{"formula": "Ta2Rh5Al", "sg": "Pbam, no. 55", "xc": "r2SCAN meta-GGA", "mean ε2 over 800–2500 nm (interband only, no Drude term)": 33}
{"formula": "Ca2Bi", "sg": "I4/mmm, no. 139", "xc": "r2SCAN+rVV10", "K/G": 1.29, "speed of sound (longitudinal) [km/s]": 3.84, "sound velocity v_T (shear mode) [km/s]": 2.37, "v_m [km/s]": 2.61, "θ_Debye [K]": 244, "amorphous limit of the lattice thermal conductivity [W/(m·K)]": 0.47}